Calculated properties

[Ru(SO4)(OH)(H2O)4] species in an aqueous medium, octahedral, doublet, ligand bound by 1 sulfuryl O; ligand, in any protonation state: sulfate by B3LYP-D4/C-PCM with no outer waters -> bond length from Ru to the ligand's sulfuryl O 2.022 Å, d(Ru–OH) 1.923 Å, shortest Ru–Ow bond distance 2.086 Å, longest Ru–OH2 bond length 2.172 Å